| formula | symmetry | system | method | remark | result |
|---|---|---|---|---|---|
| a-In–Ga–Zn–O with cation ratio In:Ga:Zn = 4:1:1 | - | H atom (neighbours In at 1.98 Å (which has 4 O), In at 2.01 Å (4 O), In at 2.12 Å (4 O); nearest O at 2.39 and 2.67 Å) at an O vacancy holding one H (charge -1; as H on metal; the missing O was bonded to 4 In; nearest metals In at 1.8 Å, In at 2.1 Å, In at 2.5 Å, In at 2.5 Å and Ga at 3.4 Å) | DFT (r2SCAN) | such values missed their lab check, which had only other elements; a learned potential made the glass; it may ionize in a larger cell; metals trap two of the electrons, and in HSE06 such forms are almost never as stable as charge +1 | ²H quadrupole coupling constant C_Q -0.034 MHz; quadrupolar asymmetry 0.44 |
| alpha-quartz SiO2 | P3221 | Zr on Si's site next to a vacancy of O, net spin 0 μB at charge +2 and 1 μB at charge +1, in a metastable form at charge +2 | HISS | one charge is never the lowest (negative U); one vibration describes it poorly; such values missed their lab check | Huang–Rhys S of the final charge state +2 after a vertical transition at the geometry of charge state +1 68; 1D effective phonon energy ħΩ, charge +2, +2/+1 CCD 55 meV; Huang–Rhys S of the final charge state +1 after a vertical transition at the geometry of charge state +2 40; 1D effective phonon energy ħΩ, charge +1, +2/+1 CCD 31 meV; emission linewidth at 0 K for electron capture by the +2 charge state 0.49 eV |
| baddeleyite (zirconium dioxide) | - | pair made of magnesium at the zirconium position and titanium at the zirconium position (Mg_Zr–Ti_Zr), charge -1, spin 1/2, about C1 symmetry, nucleus: Ti with 7 O at 1.78 to 2.51 Å, part of the defect, 4.22 Å from the atom with the most spin | PBEsol on HSE06 geometries | not checked against measurements; this charge is never the stable one | ⁴⁷Ti quadrupolar coupling constant 21.1 MHz |
| the Si adatom on Si-terminated C49 ZrSi2(110) | - | top atoms shifted to the lowest form found in the cut's own cell | RPBE | the same calculation in r2SCAN missed its lab check on pure metals' adatoms; its lowest form is Si vacancy plus 2 × Si adatom; a lower path may exist; may not be converged with the cell's size; this form of the face wouldn't be stable in equilibrium | energy barrier to migration at right angles to [001] 1.76 eV; diffusion barrier across [001] measured from the lowest-energy metastable state on the pathway 0.85 eV; relative saddle energy (path ⊥ [001], unreconstructed defect taken as zero) 1.24 eV |
| reconstructed hydroxylated tetragonal SrTiO3(001) with SrO termination, μ2-OH bridging two Sr plus lattice OH, after adsorption of 3.3 HCl/nm² | - | reaction HCl(g) → HCl(surface, split or whole), 1.21 nm² cell | rev-vdW-DF2//r2SCAN+rVV10 | not checked against measurements; a rebuilt layer, which a real surface needn't reach | avg. reaction energy, zero to current coverage -1.75 eV; incremental reaction energy, averaged from 1.7 per nm² up to this coverage -1.61 eV |
| the aqueous cleavage of the Si-H bond of SiH2(SiH3)-H (a cluster model of silicon) by HF with H3O⁺ | - | 3 further explicit waters, etchant at 1 mol/L, its parts already together, direct path with no adduct | PBE0-D3(BJ)/SMD//B3LYP-D4 | this method missed its lab check | largest free energy barrier at 25 °C measured from the reactants or any preceding minimum 95.5 kJ/mol; log10 of the reaction rate per bond in 1/s from the Eyring equation at 25 °C with the preassociated etchant complex at 1 M -3.9 |
| a 3-atom Re cluster on bare RuAl(110) | - | unreacted with the surface | RPBE | the same calculation in r2SCAN+rVV10 missed its lab check | E(heaped or upright) − E(flat-lying) 1.06 eV |
| a-In–Ga–Zn–O with cation ratio In:Ga:Zn = 1:1:4 | - | In atom (bonded to 5 O; 3.36 Å from the defect) at an O vacancy with one H 4.2 Å away (charge -1; as H on metal; the missing O was bonded to 1 In and 3 Zn; the metals nearest to the vacant site are Ga at 1.5 Å, In at 1.8 Å, Zn at 2.5 Å, Zn at 2.6 Å and Zn at 3.3 Å) | DFT (r2SCAN) | such values missed their lab check, which had only other elements; a learned potential made the glass; metals trap two of the electrons, and in HSE06 such forms are almost never as stable as charge +1 | C_Q(¹¹⁵In) -161 MHz; quadrupolar asymmetry 0.78 |
| clean Cu(111) | - | O atom (in NO2; bonded to N, and to Cu of the surface; one of 2 alike) of reacted HNO3 (split into NO2 (on Cu) and OH (on Cu)), coverage 1.14 per nm² | PBEsol ΔSCF on r2SCAN+rVV10 geometries | not checked against measurements; other products may be lower | O 1s BE shift (after adding the work function of the surface without adsorbates, reference: O attached to N in HNO3 vapor) -3.96 eV |
| alpha-aluminum oxide | - | pair made of gallium at the aluminum position and an interstitial hydrogen atom (Ga_Al–H_i), net spin 0 μB at charge +1 and 1 μB at charge 0, in a metastable form at charge +1 | HISS | one charge is never the lowest (negative U); such values missed their lab check | vertical electron photoionization energy of the defect in charge state 0 7.50 eV; vertical emission energy for recombination of a valence band hole with the defect in charge state 0 1.94 eV |
| aqueous-phase Si–C scission by NH2O⁻ in the SiF3-CH2SiH3 cluster model of SiC or SiCO | - | 3 further explicit waters, etchant at 1 mol/L, associative path | LC-ωPBE-D3(BJ)/SMD//B3LYP-D4 | this method missed its lab check | effective activation Gibbs energy at 25 °C (maximum rise above the lowest preceding minimum, reactants and off-path minima included) 133.3 kJ/mol; log₁₀(k_TST/s⁻¹) per bond (25 °C, [etchant] = 1 M) -10.6 |
| amorphous In-Ga-Zn oxide (In:Ga:Zn = 5:1:3) | - | O atom (bonded to 2 In, 1 Ga and 1 Zn; to 2 In and 2 Zn without the defect; 2.61 Å from the defect) at an O vacancy holding one H (charge -1; as H on metal; the missing O was bonded to 2 In and 2 Zn; nearest metals In at 1.6 Å, In at 2.0 Å, Zn at 2.1 Å, Zn at 3.2 Å and Zn at 3.5 Å) | LAK on r2SCAN geometries | such values missed their lab check; a learned potential made the glass; metals trap two of the electrons, and in HSE06 such forms are almost never as stable as charge +1 | electric quadrupole coupling constant C_Q of the O-17 nucleus -1.46 MHz |
| Dy2O3 | Ia-3 | K on Dy's site, on the 8a site with 6 O neighbours at a mean 2.28 Å, in the growth that favours it most, with chemical potentials relative to the elements of -1.84 eV for K and -7.83 eV for Dy | r2SCAN with HSE06 band edges | the guest's 4f shell is frozen; not checked against measurements | formation energy in the -2 charge state with the Fermi level at the valence band maximum 6.29 eV; midgap formation energy 0.84 eV |
| 2H-MoSe2 (P63/mmc) substitutionally doped with antimony to 3.2×10²⁰ cm⁻³ (1% of the selenium sites) | - | bulk layered crystal, periodic array of neutral dopants, at the undoped r2SCAN+rVV10 lattice, no spin-orbit coupling | r2SCAN on r2SCAN+rVV10 geometries | not checked against measurements | Fermi level position below the valence band maximum of the undoped host at the same hole concentration with a jellium background 0.179 eV |
| gallium(III) nitride | - | pair made of cadmium at the gallium position and manganese at the gallium position (Cd_Ga–Mn_Ga), charge 0, spin 3/2, about Cs symmetry, nucleus: Mn with 4 N at 1.79 to 1.94 Å, part of the defect and with the most spin | hybrid DFT (HSE06) | - | Voronoi spin population of the atom 3.083 electrons; s-orbital spin population in the atom's PAW sphere 0.021 electrons; p-projected spin magnetization within the atom's PAW sphere 0.026 electrons; d-projected spin magnetization within the atom's PAW sphere 2.981 electrons |
| the reaction CH3C(CH)O* → CH3CO* + CH* on Pt(111) | - | - | rev-vdW-DF2 | not checked against measurements | reaction energy with each species adsorbed separately -0.58 eV |
| In solute atom at the [001] symmetric tilt Σ5 (210) grain boundary in face-centred cubic Ir | - | one solute atom per 0.83 nm² | DFT (r2SCAN) | this method missed its lab check | solute segregation energy to the lowest-energy site from a substitutional site in bulk Ir (negative if bound) -1.13 eV |
| Al(CH3)2 on Al/Rh-terminated RhAl(110) with 11.9 preadsorbed F atoms/nm² | - | 1.01 nm² cell | optB88-vdW//rev-vdW-DF2 | the same calculation in rev-vdW-DF2 missed its lab check on clean surfaces; the surface itself rearranges; the layer rearranges into a lower form than its reference; an adsorbed state may be short-lived; the layer has a lower arrangement that the search missed; may include a further rebuilding of the surface | formation energy relative to Al(s), CH4(g) and H2(g) -1.70 eV |
| aqueous cleavage of the Si-O bond of Si(CH=CH2)(CH3)2-OSiH3 (a cluster model of a silylated oxide or low-k film) by HF | - | 3 further explicit waters, etchant at 1 mol/L, associative path | ωB97M-V/C-PCM//B3LYP-D4 | this method missed its lab check; the change with temperature is unreliable | log₁₀(k_TST/s⁻¹) per bond (80 °C, [etchant] = 1 M) -5.5 |
| amorphous In-Ga-Zn oxide (In:Ga:Zn = 1:1:2) | - | Ga atom (neighbours O at 1.82, 1.85, 1.85 and 1.87 Å; nearest metal Ga at 3.06 Å), defect-free, quenched sample 7 | DFT (r2SCAN) | not checked against measurements; a learned potential made the glass | initial-state contribution to the Ga 1s binding energy shift from the average over Ga atoms in the defect-free film -0.01 eV |
| H_i near the SiO2/4H-SiC(1-100) interface | - | 1.8 Å into the amorphous SiO2 from interface 2, bonded to 1 O at charge +1, bonded to 1 O at charge -1 | TASK | one site in one model; involves a charge that breaks a bond of the interface's own; the H stays a proton, with its electrons on the stack's own atoms; the same calculation in HSE06 missed its lab check | U_eff (q = 0) 0.88 eV |
| S vacancy decorated with 2 H atoms in the interfacial region of amorphous HfO2 on monolayer MoS2 | - | 1.5 Å into the monolayer MoS2 from interface 1 | HSE06+D3(BJ) | one site in one model; the passivant doesn't stay bonded at the defect; its depth differs with its charge; not checked against measurements | binding energy (positive if bound) relative to 2 free H atoms (Fermi level at the VBM of monolayer MoS2) 9.25 eV; binding energy (positive if bound) relative to 2 free H atoms (Fermi level at mid-gap of monolayer MoS2) 7.31 eV |
| H-terminated 4H-SiC(0001) (one H per top Si) with 9.2 H per nm² replaced by Br | - | removal of one surface atom as SiBr4(g), 0.98 nm² cell | rev-vdW-DF2//r2SCAN+rVV10 | not checked against measurements; a rebuilt layer, which a real surface needn't reach; an upper bound; on the hexagonally stacked one of this polytype's two terraces | removal energy at the easiest site found, with any ligands taken from the surface 4.17 eV |
| gaseous YBr3 | - | name: yttrium tribromide | binary-encounter-Bethe (BEB) theory on G0W0 levels//ωB97X-D3(BJ) | not checked against measurements | total electron ionization cross section at 100 eV 16.0 Å²; total electron ionization cross section at 200 eV 11.9 Å²; total electron ionization cross section at 500 eV 6.67 Å²; total electron ionization cross section at 1000 eV 3.96 Å² |